Formula	Space group	Method	Result
PdIn	Pm-3m	DFT-r2SCAN	rms vibrational amplitude of palladium along a single axis at T = 298 K 0.121 Å; rms vibrational amplitude of indium along a single axis at T = 298 K 0.093 Å
NbOBr₂	C2	r²SCAN+rVV10	rms vibrational amplitude of niobium along a single axis at T = 298 K 0.086 Å; rms vibrational amplitude of oxygen along a single axis at T = 298 K 0.111 Å; rms vibrational amplitude of bromine along a single axis at T = 298 K 0.111 Å
Sr₂MgSbAs	Cmc2₁	r²SCAN+rVV10	rms vibrational amplitude of strontium along a single axis at T = 298 K 0.108 Å; rms vibrational amplitude of magnesium along a single axis at T = 298 K 0.106 Å; rms vibrational amplitude of antimony along a single axis at T = 298 K 0.095 Å; rms vibrational amplitude of arsenic along a single axis at T = 298 K 0.102 Å
TaOI₂	C2/m	r²SCAN+rVV10	rms vibrational amplitude of tantalum along a single axis at T = 298 K 0.083 Å; rms vibrational amplitude of oxygen along a single axis at T = 298 K 0.100 Å; rms vibrational amplitude of iodine along a single axis at T = 298 K 0.103 Å
AlTe	P6₃/mmc	r²SCAN+rVV10	rms vibrational amplitude of aluminum along a single axis at T = 298 K 0.120 Å; rms vibrational amplitude of tellurium along a single axis at T = 298 K 0.116 Å
V₅S₆	P-31c	DFT-r2SCAN	rms vibrational amplitude of vanadium along a single axis at T = 298 K 0.075 Å; rms vibrational amplitude of sulfur along a single axis at T = 298 K 0.073 Å
CeTi₂O₆	C2/c	DFT-r2SCAN	rms vibrational amplitude of cerium along a single axis at T = 298 K 0.076 Å; rms vibrational amplitude of titanium along a single axis at T = 298 K 0.073 Å; rms vibrational amplitude of oxygen along a single axis at T = 298 K 0.083 Å
Cu₂ZnO₄	Fd-3m	DFT-r2SCAN	rms vibrational amplitude of copper along a single axis at T = 298 K 0.060 Å; rms vibrational amplitude of zinc along a single axis at T = 298 K 0.073 Å; rms vibrational amplitude of oxygen along a single axis at T = 298 K 0.070 Å
BiS₂	C2/m	r²SCAN+rVV10	rms vibrational amplitude of bismuth along a single axis at T = 298 K 0.121 Å; rms vibrational amplitude of sulfur along a single axis at T = 298 K 0.109 Å
NdTm3S6	P21/m	DFT-r2SCAN	rms vibrational amplitude of neodymium along a single axis at T = 298 K 0.079 Å; rms vibrational amplitude of thulium along a single axis at T = 298 K 0.083 Å; rms vibrational amplitude of sulfur along a single axis at T = 298 K 0.084 Å
KTlBr₄	Pnna	r²SCAN+rVV10	rms vibrational amplitude of potassium along a single axis at T = 298 K 0.196 Å; rms vibrational amplitude of thallium along a single axis at T = 298 K 0.186 Å; rms vibrational amplitude of bromine along a single axis at T = 298 K 0.216 Å
CrSnO₄	P2₁/c	r²SCAN+U	rms vibrational amplitude of chromium along a single axis at T = 298 K 0.057 Å; rms vibrational amplitude of tin along a single axis at T = 298 K 0.057 Å; rms vibrational amplitude of oxygen along a single axis at T = 298 K 0.071 Å